Simulation summary

Task: estimate the PBE result for a Co1 Ge1 Ni1 Si1(001) slab (P21) (4.6 Å film).
Answer: surface energy 1.10 J m⁻²

Task: estimate the PET-OMat-S (machine-learned potential) result for a Si4 V1 W1(010) slab (Cmmm) (7.8 Å film).
Answer: surface energy 2.20 J m⁻²

Task: estimate the PET-MAD-S 1.6 (machine-learned potential) result for an Al2 As1 Sb1(11-20) slab (P3m1) (12.5 Å film).
Answer: surface energy 0.57 J m⁻²

Task: estimate the LDA result for an Ag1 As1 I1 In1(11-20) slab (R3m) (6.5 Å film).
Answer: surface energy 0.40 J m⁻²

Q: What does SevenNet-0 (machine-learned potential) give for the (100) surface of Rh3Co2Al5 (C2/m) (6.0 Å film)?
A: The surface energy is 2.38 J m⁻².

Task: estimate the PET-OMat-S (machine-learned potential) result for the (11-20) surface of GaBN2 (P3m1) (8.6 Å film).
Answer: surface energy 0.40 J m⁻²

Q: What does PBE give for a S4 Ti1 Zr1(010) slab (P21/m) (7.3 Å film) (remark: doubtful: it includes the strain energy of another functional's geometry)?
A: The surface energy is 0.49 J m⁻².

Task: estimate the LDA result for an alpha-cesium bifluoride(100) slab (I4/mcm) (15.3 Å film) (remark: doubtful: it includes the strain energy of another functional's geometry).
Answer: surface energy 0.28 J m⁻²

Q: What does r2SCAN give for a Ge1 La1 Pt1(110) slab (I41md) (7.6 Å film) (remark: doubtful: it includes the strain energy of another functional's geometry)?
A: The surface energy is 1.10 J m⁻².

Task: estimate the PBE result for a Sn1 Ti2 Zn1(110) slab (Pmmm) (11.8 Å film) (remark: doubtful: it includes the strain energy of another functional's geometry).
Answer: surface energy 1.14 J m⁻²

Q: What does MACE-MPA-0+D3(BJ) (machine-learned potential) give for a Ga3 P2 Sb1(010) slab (Imm2) (6.1 Å film)?
A: The surface energy is 1.03 J m⁻².

Task: estimate the r2SCAN result for a Mo2 Ta3 W1(010) slab (Amm2) (6.4 Å film).
Answer: surface energy 3.57 J m⁻²

Q: What does r2SCAN give for the (001) surface of TaW2 (Fmmm) (20.3 Å film) (remark: doubtful: it includes the strain energy of another functional's geometry)?
A: The surface energy is 3.47 J m⁻².

Q: What does SevenNet-l3i5 (machine-learned potential) give for a B1 Co1 Re1(100) slab (Pnma) (11.1 Å film)?
A: The surface energy is 3.24 J m⁻².

Experiment gives Al2O3 (phase not stated) a mean surface energy of 0.905 J/m² (face).
Q: What does MACE-MPA-0 (machine-learned potential) give for an alumina(11-20) slab (R3m) (7.6 Å film)?
A: The surface energy is 1.42 J m⁻².

Q: What does PET-OMat-S+D3(BJ) (machine-learned potential) give for an Al2 N1 P1(11-20) slab (R3m) (6.9 Å film)?
A: The surface energy is 0.82 J m⁻².

Q: What does r2SCAN give for an Ag2 Li1(0001) slab (P-3m1) (6.9 Å film) (remark: doubtful: it includes the strain energy of another functional's geometry)?
A: The surface energy is 0.74 J m⁻².

Task: estimate the MACE-MPA-0 (machine-learned potential) result for a baddeleyite-type NbNO(001) slab (7.7 Å film).
Answer: surface energy 1.13 J m⁻²

Task: estimate the LDA result for the (100) surface of anhydrite (CaSO4) (Cmcm) (10.5 Å film) (remark: doubtful: it includes the strain energy of another functional's geometry).
Answer: surface energy 0.41 J m⁻²

Q: What does optB88-vdW give for the (100) surface of GeSc2Se2Te2 (Imm2) (8.4 Å film)?
A: The surface energy is 0.41 J m⁻².

Q: What does optB86b-vdW give for a B27 iron monoboride(001) slab (8.0 Å film) (remark: doubtful: it includes the strain energy of another functional's geometry)?
A: The surface energy is 3.32 J m⁻².

Q: What does PET-OMAD-S (machine-learned potential) give for the (010) surface of Li2RuSb2 (Cmcm) (14.0 Å film)?
A: The surface energy is 0.19 J m⁻².

Experiment gives MgO (Fm-3m) a mean surface energy of 1 J/m² (298 K, in vacuum).
Q: What does PBE+D3(BJ) give for a B1 magnesium oxide(110) slab (4.5 Å film) (remark: doubtful: it includes the strain energy of another functional's geometry)?
A: The surface energy is 2.90 J m⁻².

Q: What does PBEsol give for an Al5 Mo1(10-10) slab (P6322) (8.5 Å film) (remark: doubtful: it includes the strain energy of another functional's geometry)?
A: The surface energy is 2.11 J m⁻².